compound; system; method; largest Cl-Nb-N angle [degrees]
gaseous NbCl5(NMe3); name: pentachloro(trimethylamine)niobium; ωB97X-D3(BJ); 175